Simulation summary

## pseudomorphic Pd on W(110)
PBEsol results
remark: the same calculation in r2SCAN+rVV10 missed its lab check on wetting
energy per atom to add monolayer 1 from the unstrained bulk metal (negative if it wets): -0.91 eV
energy per atom to add monolayer 2 from the unstrained bulk metal: 0.03 eV
energy per atom to add monolayer 3 from the unstrained bulk metal: 0.16 eV
change in surface energy from the first monolayer, against the bulk metal: -2.08 J/m²
binding energy per atom of the first monolayer against free atoms (positive if bound): 5.36 eV
energy per atom to bury the first monolayer under the substrate's top layer: 1.24 eV

## pseudomorphic Ag on clean ZrN(100)
rev-vdW-DF2 results
remark: the same calculation in r2SCAN+rVV10 missed its lab check on wetting
energy per atom to add monolayer 1 from the unstrained bulk metal (negative if it wets): 0.56 eV
energy per atom to add monolayer 2 from the unstrained bulk metal: -0.05 eV
energy per atom to add monolayer 3 from the unstrained bulk metal: -0.05 eV
change in surface energy from the first monolayer, against the bulk metal: 0.85 J/m²
binding energy per atom of the first monolayer against free atoms (positive if bound): 2.21 eV

## pseudomorphic Ru overlayer on Ti(0001)
rev-vdW-DF2 results
remark: the same calculation in r2SCAN+rVV10 missed its lab check on wetting; the slab's magnetism may be an artefact; includes a change of the substrate itself
energy per atom to add monolayer 1 from the unstrained bulk metal (negative if it wets): -0.37 eV
energy per atom to add monolayer 2 from the unstrained bulk metal: 0.91 eV
change in surface energy from the first monolayer, against the bulk metal: -0.81 J/m²
binding energy per atom of the first monolayer against free atoms (positive if bound): 7.53 eV
energy per atom to bury the first monolayer under the substrate's top layer: -0.20 eV

## pseudomorphic Rh on Ni(110)
RPBE results
remark: the same calculation in r2SCAN+rVV10 missed its lab check on wetting
energy per atom to add monolayer 1 from the unstrained bulk metal (negative if it wets): 0.16 eV
energy per atom to add monolayer 2 from the unstrained bulk metal: 0.30 eV
change in surface energy from the first monolayer, against the bulk metal: 0.28 J/m²
binding energy per atom of the first monolayer against free atoms (positive if bound): 4.83 eV
energy per atom to bury the first monolayer under the substrate's top layer: -0.05 eV